[DFT-PBE] SrMnNO2 [P4/mmm]: DOS within ~0.2 eV of EF = 0.277 states/eV per atom, spin polarisation near the Fermi level = 58.07 %, maximum local spin moment = 2.221 μ_B
[PBE+D3] orthorhombic ZnCd2STe2 [Imm2, no. 44], +1% (001) biaxial strain: V/N = 29.6 Å3/atom
[MACE-MPA-0 (machine-learned potential)] trigonal GaBAsSb [P3m1, no. 156] (remark: doubtful: the cell is unstable against strain in DFT): B0 = 59 GPa
[DFT-PBEsol] hexagonal GaN, +1% biaxial strain in (0001), no Poisson relaxation: static k value = 10.8; vs measured: unstrained GaN (P63mc): static permittivity 8.9 (300 K)
[DFT (LDA)] orthorhombic MoWN2 [Pmm2, no. 25], -0.5% (010) biaxial strain: V/N = 9.8 Å3/atom
[Stillinger-Weber (force field)] rhombohedral Zn5S4Se [R3m, no. 160], uniaxial strain ε = +1% along [0001]: energy relative to the unstrained structure = 0.519 meV atom⁻¹, σ (uniaxial, tension positive) = 0.801 GPa
[SevenNet-l3i5 (machine-learned potential)] monoclinic Al4Ni3 [C2/m, no. 12]: formation energy = -0.48 eV atom⁻¹
[PET-OMat-S (machine-learned potential)] MoCo [R-3m] (remark: not the ground state): V/N = 13.3 Å3/atom